DFT results

* Fe₃Co₂, thin film exposing the (0001) face, around 8 Å thick, {111} surface in the parent cubic setting, substitutional Mn on the outermost Co sites: PBE net magnetic moment μ 2.70 μ_B/atom
* L12 Fe3Pt (Pm-3m), (111) surface, 6.5 Å film: PBE net magnetic moment μ 2.28 μ_B/atom
* Ta3Mn3Sb2 (Pmm2): r2SCAN net magnetic moment μ 0.95 μ_B/atom
* HfCoNiSi₂ (I4̄m2): RPBE net magnetic moment μ 0.14 μ_B/atom